Calculated properties

DFT-PBEsol run on Sc-Rh-Ga compound ScRh4Ga3 (space group No. 166), neutral Sc antisite on the Rh site (14-fold site), 32-atom cell, from the pure elements finished: E_f = 0.88 eV
hybrid DFT (HSE06) run on Sc6SnGeN (space group No. 216) finished: calculated VBM–CBM gap = 0.00 eV
PET-OMat-S (machine-learned potential) run on NdNi2B2C (space group I4/mmm), neutral Nd vacancy, 30-atom cell, from the pure elements finished: E_f = 4.23 eV
PBEsol+DMFT run on A15 V3Al finished: largest long-lived d-shell local moment in the paramagnetic state = 0.462 μ_B, maximum instantaneous local moment of a d shell = 1.947 μ_B, quasiparticle mass enhancement factor m*/mb = 1.420
DFT (LDA) run on La6In2NO (space group No. 225), Sn-on-In substitution, 1 in 8 (remark: doubtful: it includes the strain energy of another functional's geometry) finished: ΔE_sub = -0.76 eV
hybrid DFT (HSE06) run on Zr3GeN2 (space group No. 194), Nb-on-Zr substitution (3-fold site), 1 in 18 finished: density of states within about 0.4 eV of the Fermi energy = 0.284 states/eV per atom
rVV10 run on Hf2NbSnS8 (hafnium niobium tin sulfide) (space group No. 10), two-dimensional (2D) nanosheet, 2 layers finished: density of states within about 0.2 eV of the Fermi energy = 0.280 states/eV per atom
BEEF-vdW run on Cd3HgS2Te2 (space group P3m1), (11-20) surface, 4.4 Å film finished: ionization potential (IP) = 5.87 eV